Simulation summary

Task: estimate the PET-OMAD-S (machine-learned potential) result for Ag2 Al1 In1 S1 Se3 [No. 1].
Answer: mean atomic volume 25 Å^3/atom

Task: estimate the GGA-PBEsol result for ScRh4In3 intermetallic [No. 47] (uniaxially strained by +1.5% along [010]).
Answer: mean atomic volume 16 Å^3/atom

Q: What does GGA-PBEsol give for Fe5PtPdNi intermetallic [No. 74]?
A: The mean atomic volume is 12 Å^3/atom.

Task: estimate the GGA-PBE result for schreibersite (Fe2NiP).
Answer: mean atomic volume 11 Å^3/atom